{"compound": "low-k organosilicate glass (SiCOH) with a 2:3 CH3:Si ratio (Si27C18O45H54 supercell)", "system": "reaction Si-O + CH3OH → Si-OCH3 + H-O of one molecule with one Si-O bond, at one 1.63 Å bond picked for a low transition state and for a low product, with the attacked Si bonded to 4 O, and the leaving O to 2 Si at an angle of 126° to the bond, at the transition state", "method": "r²SCAN+rVV10", "remark": "the glass is a bond-switching model", "partial charge of the attacked silicon from Bader analysis [e]": 3.26, "partial charge (Bader) on the leaving O [e]": -1.55, "QTAIM charge of the molecule's O atom [e]": -1.32, "partial charge (Bader) on the transferred H [e]": 0.64}
{"compound": "amorphous SiBCN network in which 8% of the atoms are hydrogen (simulation cell Si28B24N54C8H10)", "system": "reaction Si-C + HBr → Si-Br + H-C of one molecule with one Si-C bond, at one 1.93 Å bond picked for a low transition state, with the attacked Si bonded to 3 N and 1 C, and the leaving C to 2 B and 2 Si at angles of 95°, 112° and 129° to the bond, in the product", "method": "r²SCAN+rVV10", "remark": "the glass is a bond-switching model", "partial charge of the attacked silicon from Bader analysis [e]": 2.94, "partial charge (Bader) on the leaving C [e]": -1.92, "QTAIM charge of the molecule's Br atom [e]": -0.69, "partial charge (Bader) on the transferred H [e]": -0.04}
{"compound": "silicon-rich hydrogenated amorphous silicon nitride (SiN:H) with 13% H (modelled as Si52N56H16)", "system": "reaction Si-Si + H2O → Si-OH + H-Si of one molecule with one Si-Si bond, at one 2.58 Å bond picked as typical, with the attacked Si bonded to 3 N and 1 Si, and the leaving Si to 3 N and 1 Si at angles of 100°, 117° and 123° to the bond, in the product", "method": "r²SCAN+rVV10", "remark": "the glass is a bond-switching model; other bonds change too", "partial charge of the attacked silicon from Bader analysis [e]": 3.06, "partial charge (Bader) on the leaving Si [e]": 2.97, "QTAIM charge of the molecule's O atom [e]": -1.42, "partial charge (Bader) on the transferred H [e]": -0.66}
{"compound": "Si3N4 (amorphous)", "system": "reaction Si-N + NH3 → Si-NH2 + H-N of one molecule with one Si-N bond, at one 1.65 Å bond picked for a low transition state and for a low product, with the attacked Si bonded to 4 N, and the leaving N to 3 Si at angles of 118° and 132° to the bond, before the molecule comes", "method": "r²SCAN+rVV10", "remark": "a learned potential made the glass", "partial charge of the attacked silicon from Bader analysis [e]": 3.07, "partial charge (Bader) on the leaving N [e]": -2.32}
{"compound": "a-SiC:H (42 at.% H, Si40C44H60)", "system": "reaction Si-C + HF → Si-F + H-C of one molecule with one Si-C bond, at one 1.9 Å bond picked for a low transition state, with the attacked Si bonded to 4 C, and the leaving C to 4 Si at angles of 86°, 121° and 122° to the bond, in the product", "method": "r²SCAN+rVV10", "remark": "the glass is a bond-switching model", "partial charge of the attacked silicon from Bader analysis [e]": 2.86, "partial charge (Bader) on the leaving C [e]": -2.12, "QTAIM charge of the molecule's F atom [e]": -0.87, "partial charge (Bader) on the transferred H [e]": 0.04}
{"compound": "P-doped amorphous SiO2 (PSG) with eight Si atoms for every P atom (simulation cell Si32P4O74)", "system": "reaction Si-O + HBr → Si-Br + H-O of one molecule with one Si-O bond, at one 1.61 Å bond picked as typical, with the attacked Si bonded to 4 O, and the leaving O to 2 Si at an angle of 158° to the bond, at the transition state", "method": "r²SCAN+rVV10", "remark": "the glass is a bond-switching model", "partial charge of the attacked silicon from Bader analysis [e]": 3.17, "partial charge (Bader) on the leaving O [e]": -1.51, "QTAIM charge of the molecule's Br atom [e]": -0.63, "partial charge (Bader) on the transferred H [e]": 0.63}
{"compound": "a-SiCN:H with 39 at.% H (modeled as Si36N22C28H54)", "system": "reaction Si-CH3 + HBr → Si-Br + CH4 of one molecule with one Si-CH3 bond, at one 1.86 Å bond picked as typical, with the attacked Si bonded to 2 N and 2 C, and the leaving C to 3 H and 1 Si at angles of 110°, 110° and 113° to the bond, with the molecule beside it, before it reacts", "method": "r²SCAN+rVV10", "remark": "the glass is a bond-switching model", "partial charge of the attacked silicon from Bader analysis [e]": 2.97, "partial charge (Bader) on the leaving C [e]": -0.72, "QTAIM charge of the molecule's Br atom [e]": -0.23, "partial charge (Bader) on the transferred H [e]": 0.17}
{"compound": "amorphous organosilicate dielectric (SiCOH) containing one -CH3 group per silicon atom (simulated as Si22C22O33H66)", "system": "reaction Si-O + H2 → Si-H + H-O of one molecule with one Si-O bond, at one 1.64 Å bond picked for a low transition state, with the attacked Si bonded to 2 O and 2 C, and the leaving O to 2 Si at an angle of 137° to the bond, with the molecule beside it, before it reacts", "method": "r²SCAN+rVV10", "remark": "the glass is a bond-switching model", "partial charge of the attacked silicon from Bader analysis [e]": 3.04, "partial charge (Bader) on the leaving O [e]": -1.64, "net atomic charge of the molecule's attacking H from Bader analysis [e]": -0.02, "partial charge (Bader) on the transferred H [e]": 0.02}
{"compound": "amorphous Si36F8O68 representing fluorosilicate glass (SiOF) with 7 at.% F", "system": "reaction Si-F + HF → Si-F + HF of one molecule with one Si-F bond, at one 1.59 Å bond picked for a low product, with the attacked Si bonded to 1 F and 3 O, and the leaving F to 1 Si, in the product", "method": "r²SCAN+rVV10", "remark": "the glass is a bond-switching model", "partial charge of the attacked silicon from Bader analysis [e]": 3.27, "QTAIM charge of the molecule's F atom [e]": -0.85}
{"compound": "amorphous SiO2 with one OH group per six Si atoms (Si36O75H6 model)", "system": "reaction Si-OH + HCl → Si-Cl + H2O of one molecule with one Si-OH bond, at one 1.62 Å bond picked for a low product, with the attacked Si bonded to 4 O, and the leaving O to 1 H and 1 Si at an angle of 124° to the bond, in the product", "method": "r²SCAN+rVV10", "remark": "the glass is a bond-switching model", "partial charge of the attacked silicon from Bader analysis [e]": 3.20, "QTAIM charge of the molecule's Cl atom [e]": -0.75}
{"compound": "amorphous Si:H at 10 at.% H concentration (cell composition H12Si108)", "system": "reaction Si-H + H2 → Si-H + H2 of one molecule with one Si-H bond, at one 1.49 Å bond picked as typical, with the attacked Si bonded to 1 H and 3 Si, and the leaving H to 1 Si, before the molecule comes", "method": "r²SCAN+rVV10", "remark": "a learned potential made the glass", "partial charge of the attacked silicon from Bader analysis [e]": 0.79, "partial charge (Bader) on the leaving H [e]": -0.62}
{"compound": "Si2N2O (amorphous)", "system": "reaction Si-O + H2 → Si-H + H-O of one molecule with one Si-O bond, at one 1.68 Å bond picked for a low product, with the attacked Si bonded to 3 O and 1 N, and the leaving O to 2 Si at an angle of 89° to the bond, in the product", "method": "r²SCAN+rVV10", "remark": "a learned potential made the glass; other bonds change too", "partial charge of the attacked silicon from Bader analysis [e]": 3.08, "partial charge (Bader) on the leaving O [e]": -1.52, "net atomic charge of the molecule's attacking H from Bader analysis [e]": -0.67, "partial charge (Bader) on the transferred H [e]": 0.68}
{"compound": "hydrogenated amorphous silicon nitride (a-SiN:H, 20 at.% H, Si44N62H26 supercell)", "system": "reaction Si-H + HF → Si-F + H2 of one molecule with one Si-H bond, at one 1.47 Å bond picked as typical, with the attacked Si bonded to H at 1.47, N at 1.72, N at 1.75 and N at 1.85 Å, and the leaving H to 1 Si, in the product", "method": "r²SCAN+rVV10", "remark": "the glass is a bond-switching model", "partial charge of the attacked silicon from Bader analysis [e]": 3.12, "QTAIM charge of the molecule's F atom [e]": -0.87}
{"compound": "Zn2SiO4 (amorphous)", "system": "reaction Si-O + HF → Si-F + H-O of one molecule with one Si-O bond, at one 1.61 Å bond picked as typical, with the attacked Si bonded to 4 O, and the leaving O to 1 Si and 2 Zn at angles of 130° and 139° to the bond, before the molecule comes", "method": "r²SCAN+rVV10", "remark": "a learned potential made the glass", "partial charge of the attacked silicon from Bader analysis [e]": 3.22, "partial charge (Bader) on the leaving O [e]": -1.50}
{"compound": "H-free amorphous silicon oxycarbide with 9 at.% C (Si42C10O64 model)", "system": "reaction Si-C + HF → Si-F + H-C of one molecule with one Si-C bond, at one 2.05 Å bond picked for a low transition state, with the attacked Si bonded to 2 O and 2 C, and the leaving C to 4 Si at angles of 100°, 101° and 113° to the bond, at the transition state", "method": "r²SCAN+rVV10", "remark": "the glass is a bond-switching model", "partial charge of the attacked silicon from Bader analysis [e]": 2.89, "partial charge (Bader) on the leaving C [e]": -2.55, "QTAIM charge of the molecule's F atom [e]": -0.80, "partial charge (Bader) on the transferred H [e]": 0.68}
{"compound": "SiO2 (amorphous)", "system": "reaction Si-O + H2 → Si-H + H-O of one molecule with one Si-O bond, at one 1.64 Å bond picked for a low product, with the attacked Si bonded to 4 O, and the leaving O to 2 Si at an angle of 157° to the bond, at the transition state", "method": "r²SCAN+rVV10", "remark": "a learned potential made the glass", "partial charge of the attacked silicon from Bader analysis [e]": 3.21, "partial charge (Bader) on the leaving O [e]": -1.52, "net atomic charge of the molecule's attacking H from Bader analysis [e]": -0.55, "partial charge (Bader) on the transferred H [e]": 0.49}
{"compound": "organosilicate glass (SiCOH) with CH2 as a quarter of its bridges (modelled as Si32C16O48H32)", "system": "reaction Si-C + HCl → Si-Cl + H-C of one molecule with one Si-C bond, at one 1.86 Å bond picked as typical, with the attacked Si bonded to 2 O and 2 C, and the leaving C to 2 H and 2 Si at angles of 107°, 110° and 115° to the bond, in the product", "method": "r²SCAN+rVV10", "remark": "the glass is a bond-switching model", "partial charge of the attacked silicon from Bader analysis [e]": 3.08, "partial charge (Bader) on the leaving C [e]": -0.73, "QTAIM charge of the molecule's Cl atom [e]": -0.77, "partial charge (Bader) on the transferred H [e]": 0.02}
{"compound": "a-SiCN:H with 21 at.% H (modeled as Si46N32C26H28)", "system": "reaction Si-N + NH3 → Si-NH2 + H-N of one molecule with one Si-N bond, at one 1.81 Å bond picked as typical, with the attacked Si bonded to 3 N and 1 C, and the leaving N to 3 Si at angles of 113° and 121° to the bond, with the molecule beside it, before it reacts", "method": "r²SCAN+rVV10", "remark": "the glass is a bond-switching model", "partial charge of the attacked silicon from Bader analysis [e]": 3.02, "partial charge (Bader) on the leaving N [e]": -2.29, "QTAIM charge of the molecule's N atom [e]": -1.24, "partial charge (Bader) on the transferred H [e]": 0.40}
{"compound": "Si4O5N2 (amorphous)", "system": "reaction Si-O + H2O → Si-OH + H-O of one molecule with one Si-O bond, at one 1.62 Å bond picked as typical, with the attacked Si bonded to 4 O, and the leaving O to 2 Si at an angle of 128° to the bond, in the product", "method": "r²SCAN+rVV10", "remark": "a learned potential made the glass; other bonds change too", "partial charge of the attacked silicon from Bader analysis [e]": 3.25, "partial charge (Bader) on the leaving O [e]": -1.46, "QTAIM charge of the molecule's O atom [e]": -1.51, "partial charge (Bader) on the transferred H [e]": 0.67}
{"compound": "amorphous SiOCN network in which 11% of the atoms are hydrogen (simulation cell Si40O40N18C10H14)", "system": "reaction Si-N + H2 → Si-H + H-N of one molecule with one Si-N bond, at one 1.74 Å bond picked for a low transition state, with the attacked Si bonded to 1 O, 1 N and 2 C, and the leaving N to 1 H and 2 Si at angles of 113° and 121° to the bond, before the molecule comes", "method": "r²SCAN+rVV10", "remark": "the glass is a bond-switching model", "partial charge of the attacked silicon from Bader analysis [e]": 2.99, "partial charge (Bader) on the leaving N [e]": -1.98}
{"compound": "Hf2Si2O5N2 (amorphous)", "system": "reaction Si-N + H2O → Si-OH + H-N of one molecule with one Si-N bond, at one 1.69 Å bond picked for a low transition state, with the attacked Si bonded to 3 O and 1 N, and the leaving N to 1 Si and 3 Hf at angles of 95°, 97° and 138° to the bond, with the molecule beside it, before it reacts", "method": "r²SCAN+rVV10", "remark": "a learned potential made the glass; other bonds change too", "partial charge of the attacked silicon from Bader analysis [e]": 3.18, "partial charge (Bader) on the leaving N [e]": -1.96, "QTAIM charge of the molecule's O atom [e]": -1.32, "partial charge (Bader) on the transferred H [e]": 0.66}
{"compound": "organosilicate glass (SiCOH) with CH3/Si = 1/3 (Si30C10O55H30 model)", "system": "reaction Si-CH3 + H2 → Si-H + CH4 of one molecule with one Si-CH3 bond, at one 1.83 Å bond picked as typical, with the attacked Si bonded to 3 O and 1 C, and the leaving C to 3 H and 1 Si at angles of 109°, 111° and 113° to the bond, in the product", "method": "r²SCAN+rVV10", "remark": "the glass is a bond-switching model", "partial charge of the attacked silicon from Bader analysis [e]": 3.13, "net atomic charge of the molecule's attacking H from Bader analysis [e]": -0.66}
{"compound": "BPSG with an atomic ratio B:P:Si = 3:2:14 (modeled as Si28B6P4O75)", "system": "reaction Si-O + H2O → Si-OH + H-O of one molecule with one Si-O bond, at one 1.62 Å bond picked for a low transition state, with the attacked Si bonded to 4 O, and the leaving O to 2 Si at an angle of 133° to the bond, before the molecule comes", "method": "r²SCAN+rVV10", "remark": "the glass is a bond-switching model", "partial charge of the attacked silicon from Bader analysis [e]": 3.27, "partial charge (Bader) on the leaving O [e]": -1.63}